Calculated properties

crystal, case, functional, remark, core-level Mn 2p3/2 binding-energy shift (relative to Mn bonded to 8 C in gaseous Mn(MeCp)(CO)3) [eV]
gaseous dimanganese decacarbonyl (Mn2(CO)10), "Mn atom (bonded to 5 C and Mn; one of 2 alike), one molecule in free space", PBEsol ΔSCF on r2SCAN+rVV10 geometries, "its lab check passed, but lacked some of these elements; less sure for a transition metal in a compound", 0.79